Simulation summary

witherite (BaCO3) [Pnma] was studied in r²SCAN with HSE06 band edges (remark: only lower bounds), where its p-type limit of E_F − E_V equals 0.25 eV.

Within r²SCAN with HSE06 band edges, cubic antiperovskite Ca3BiN is found to have a p-type limit of E_F − E_V of -0.41 eV and an E_C − E_F at the n-type dopability limit of -0.92 eV.

silver gallium aluminum selenide (Ag2GaAlSe4) [I-4] was studied in r²SCAN+rVV10 with HSE06 band edges, where its p-type limit of E_F − E_V equals -0.17 eV and its E_C − E_F at the n-type dopability limit equals 0.67 eV.

Within r²SCAN with HSE06 band edges, rubidium tetracyanoplatinate [Imma] is found to have a p-type limit of E_F − E_V of 3.12 eV and an E_C − E_F at the n-type dopability limit of -0.80 eV.